Simulation summary

We ran harmonic transition-state theory on r²SCAN+rVV10//rev-vdW-DF2 on the reaction Mo(CH2CHCH2)Cp(CO)2* → Mo(cyclo[CCHCHCHCH])(CH2CHCH2)(CO)2* + H* on Mo(110) precovered with 11.4 O per nm² (1.75 nm² cell) (remark: the same calculation in rev-vdW-DF2 missed its lab check on clean surfaces' barriers; the layer rearranges into a higher form than its reference, and a lower one may exist; the layer has a lower arrangement that the search missed; may be too fast, as any rise to the separated fragments isn't counted) and found that its log10 of the rate constant of the forward reaction in s⁻¹ at 200 °C is -7.8, its log10 of the rate constant of the forward reaction in s⁻¹ at 300 °C is -4.2 and its log10 of the rate constant of the forward reaction in s⁻¹ at 400 °C is -1.7.
When *H$_{2}$O → *OH + *H on PF$_{3}$*-precovered Ir(111), 2.9 PF$_{3}$* nm⁻² (1.03 nm² cell) is calculated with harmonic transition-state theory on r²SCAN+rVV10//rev-vdW-DF2 (remark: the same calculation in rev-vdW-DF2 missed its lab check on clean surfaces' barriers), the log10 of the rate constant of the forward reaction in s⁻¹ at 200 °C is 4.8, the log10 of the rate constant of the forward reaction in s⁻¹ at 300 °C is 6.0, the log10 of the rate constant of the forward reaction in s⁻¹ at 400 °C is 6.9 and the log10 of the reverse rate constant in s⁻¹ at 300 °C, per site at unit coverages is 7.6.
When the reaction Me-amd* → CH3NC(CH3)NCH2* + H* on Ru(10-15) precovered with 17.7 Si per nm² (1.35 nm² cell, Me-amd: N,N'-dimethylacetamidinate) is calculated with harmonic transition-state theory on optB88-vdW//rev-vdW-DF2 (remark: the same calculation in rev-vdW-DF2 missed its lab check on clean surfaces' barriers; the surface itself rearranges; the layer rearranges into a lower form than its reference; the layer is metastable; a lower path, on which other bonds change too, may exist), the log10 of the rate constant of the forward reaction in s⁻¹ at 200 °C is -3.8, the log10 of the rate constant of the forward reaction in s⁻¹ at 300 °C is -0.9 and the log10 of the rate constant of the forward reaction in s⁻¹ at 400 °C is 1.1.
We ran harmonic transition-state theory on rev-vdW-DF2 on the reaction Rh(EtCp)(chd)* → Rh(cyclo[C(CHCH3)CHCHCHCH])(chd)* + H* on Rh(211) (chd: 1,3-cyclohexadiene) (remark: this method missed its lab check on barriers; an adsorbate's ring lies on the surface, and has nearly left its metal) and found that its log10 of the rate constant of the forward reaction in s⁻¹ at 200 °C is 6.6, its log10 of the rate constant of the forward reaction in s⁻¹ at 300 °C is 7.8, its log10 of the rate constant of the forward reaction in s⁻¹ at 400 °C is 8.6 and its log10 of the reverse rate constant in s⁻¹ at 300 °C, per site at unit coverages is -4.5.